Computed values

At the DFT-r2SCAN level, Sr3Ga2O6 in Cmce shows a volumetric mass density of 4.84 g/cm^3, a formation energy with respect to competing phases of 121 meV atom⁻¹ and a crystal binding energy relative to isolated atoms of 5.07 eV/atom. According to DFT-r2SCAN, Ti3WC4 in Pm-3m has a volumetric mass density of 7.71 g/cm^3, a formation energy with respect to competing phases of 25 meV atom⁻¹, a crystal binding energy relative to isolated atoms of 7.34 eV/atom and a total density of states (TDOS) at E_F of 0.30 per eV per atom. At the vdW-DF-cx level, Bi3Te4 in R-3m shows a volumetric mass density of 8.03 g/cm^3, a formation energy with respect to competing phases of 47 meV atom⁻¹ and a total density of states (TDOS) at E_F of 0.47 per eV per atom. According to r2SCAN+rVV10, CuAu2AsSe4 in I-4 has a volumetric mass density of 7.43 g/cm^3, a formation energy with respect to competing phases of 142 meV atom⁻¹, a crystal binding energy relative to isolated atoms of 3.17 eV/atom and a total density of states (TDOS) at E_F of 0.25 per eV per atom. At the DFT-r2SCAN level, Ni4Si in I4/m shows a volumetric mass density of 8.37 g/cm^3, a formation energy with respect to competing phases of 57 meV atom⁻¹, a crystal binding energy relative to isolated atoms of 4.95 eV/atom and a total density of states (TDOS) at E_F of 0.88 per eV per atom. In the lab, VSbO4 (P42/mnm) shows a density of 5980 kg/m³. At the r2SCAN+rVV10 level, VSbO4 in Pnna shows a volumetric mass density of 5.34 g/cm^3, a formation energy with respect to competing phases of 33 meV atom⁻¹ and a crystal binding energy relative to isolated atoms of 5.30 eV/atom. According to DFT-r2SCAN, ScRu2Al in Fm-3m has a volumetric mass density of 7.73 g/cm^3, a formation energy with respect to competing phases of 36 meV atom⁻¹, a crystal binding energy relative to isolated atoms of 5.65 eV/atom and a total density of states (TDOS) at E_F of 1.00 per eV per atom. At the DFT-r2SCAN level, Nd2Co2In in P4/mbm shows a volumetric mass density of 7.75 g/cm^3, a formation energy with respect to competing phases of 127 meV atom⁻¹ and a total density of states (TDOS) at E_F of 0.76 per eV per atom.